TiTaO₄ in Cmmm, double counting: following, bands: r2scan, kelvin: 600, wavelength: 5000 by r²SCAN+DMFT at 600 K with no U on the anions, paramagnetic, from the conductivity under 0.5 eV -> plasma energy from the DMFT conductivity integrated up to 0.5 eV 1.80 eV
Li4Mn2As3 in Imm2, double counting: fixed, bands: r2scan, kelvin: 600, wavelength: 5000 by r²SCAN+DMFT at 600 K with no U on the anions and a fixed double counting, paramagnetic, from the conductivity under 0.5 eV -> plasma energy from the DMFT conductivity integrated up to 0.5 eV 2.08 eV
LaMn in Pm3̄m, double counting: fixed, bands: r2scan, kelvin: 600, wavelength: 5000 by r²SCAN+DMFT at 600 K with a fixed double counting, paramagnetic, from the conductivity under 0.5 eV -> plasma energy from the DMFT conductivity integrated up to 0.5 eV 3.81 eV
Mg₇Ti₉N₁₆ in R3̄m, double counting: fixed, bands: r2scan, kelvin: 600, wavelength: 5000 by r²SCAN+DMFT at 600 K with no U on the anions and a fixed double counting, paramagnetic, from the conductivity under 0.5 eV -> plasma energy from the DMFT conductivity integrated up to 0.5 eV 2.80 eV
LiFeSi₂ in Fm3̄m, double counting: fixed, bands: r2scan, kelvin: 600, wavelength: 5000 by r²SCAN+DMFT at 600 K with a fixed double counting, paramagnetic, from the conductivity under 0.5 eV -> plasma energy from the DMFT conductivity integrated up to 0.5 eV 5.08 eV
Mn₄FeTe₅ in R3̄m, double counting: fixed, bands: r2scan, kelvin: 600, wavelength: 5000 by r²SCAN+DMFT at 600 K with no U on the anions and a fixed double counting, paramagnetic, from the conductivity under 0.5 eV (remark: as a metal, which may be false) -> plasma energy from the DMFT conductivity integrated up to 0.5 eV 2.49 eV
Sr7Ru3O13 in Pbam by r²SCAN+DMFT at 600 K with no U on the anions, paramagnetic, from the conductivity under 0.5 eV -> plasma energy from the DMFT conductivity integrated up to 0.5 eV 2.57 eV
VWO4 in Cmmm by r²SCAN+DMFT at 600 K with no U on the anions, paramagnetic, from the conductivity under 0.5 eV (remark: as a metal, which may be false) -> plasma energy from the DMFT conductivity integrated up to 0.5 eV 0.84 eV
MnFeB₆ in P6̄m2, double counting: fixed, bands: r2scan, kelvin: 600, wavelength: 5000 by r²SCAN+DMFT at 600 K with a fixed double counting, paramagnetic, from the conductivity under 0.5 eV -> plasma energy from the DMFT conductivity integrated up to 0.5 eV 4.13 eV
Mn3Fe in Pmmm by r²SCAN+DMFT at 600 K with a fixed double counting, paramagnetic, from the conductivity under 0.5 eV -> plasma energy from the DMFT conductivity integrated up to 0.5 eV 4.67 eV
Ni₁₀Ge₂SbO₁₆ in R3̄m, double counting: following, bands: r2scan, kelvin: 600, wavelength: 5000 by r²SCAN+DMFT at 600 K with no U on the anions, paramagnetic, from the conductivity under 0.5 eV -> plasma energy from the DMFT conductivity integrated up to 0.5 eV 1.98 eV
YFeB2 in Pnma, double counting: fixed, bands: r2scan, kelvin: 600, wavelength: 5000 by r²SCAN+DMFT at 600 K with a fixed double counting, paramagnetic, from the conductivity under 0.5 eV -> plasma energy from the DMFT conductivity integrated up to 0.5 eV 2.85 eV